First-principles data

HSE06 hybrid DFT gives V_O defect in the interface region of a-Al₂O₃ on a-InGaZnO₄ (2.4 Å into the amorphous InGaZnO4 from interface 1, total charge 0, reaction: the O vacancy + H2 → 2 H on its cations) (remark: one path at one site in one model; not checked against measurements) a backward barrier of 1.50 eV. r2SCAN+rVV10 gives the reaction benzaldehyde → C7H6O(CH3)* (in which the surface's Si-C bond parts, with what it took from the surface in brackets) on methylated amorphous SiO2 (a model of SiOCH), with 2.8 Si-CH3 and 1.4 OH per nm² (1.45 nm² cell) (remark: one patch of a glass that a learned potential made; the slab may have a lower form) a d_O-Si (new bond, product state) of 1.60 Å and a length of the new C-C bond in the product of 1.52 Å. HSE06-D3(BJ)//r2SCAN+rVV10 gives the reaction N-H* + Ru(tmm)(CO)3 → N-Ru(CO)3(tmm·H)* (Ru(tmm)(CO)3 = tricarbonyl(trimethylenemethane)ruthenium) at a full inhibitor layer of benzoic acid (bound by PhCOOH + NH2* → C7H5O2* + NH3; 4.3 per nm²) on a-Si₃N₄ with 4.3 NH₂/nm² and 4.3 NH/nm² (1.16 nm² cell) (remark: not checked against measurements; from a constrained structure, not a true saddle; its edge-sharing tetrahedra may be unusually reactive; one patch of a glass that a learned potential made; the slab has a lower form) an ETS relative to the separated reactants of 4.79 eV, an ETS − EIS, with the adsorbed state as initial state (IS) of 5.33 eV and a shift of the transition-state energy by the inhibitor, inhibited less uninhibited surface, each at its best site of 4.44 eV. ωB97M-V/C-PCM//B3LYP-D4 predicts that the aqueous reaction CH6O6Si4 (SMILES C[Si]12O[SiH]3O[SiH](O[SiH](O3)O1)O2) + HF → CH7FO6Si4 (SMILES C[Si]1(F)O[SiH]2O[SiH](O)O[SiH](O2)O1) (undissociated molecules at 1 mol/L in pure water, no explicit solvent) (remark: checked against only a few measurements) has a ΔrG(25 °C) of -72.8 kJ mol⁻¹.